## uncovered (0001) face of cobalt, surface Co atom (bonded to 9 Co, and to Cl of the adsorbate; level with the adsorbate-free surface's top heavy atom; one of 11 alike) beside reacted SnCl4 (split into Sn (on Co) and 4 × Cl (on Co)), areal coverage of 1.19 per square nanometer
r²SCAN+rVV10 results
remark: other products may be lower
shortest Co–Co bond length: 2.39 Å
longest Co–Co bond length: 2.49 Å
length of the Co-Cl bond to the adsorbed species: 2.35 Å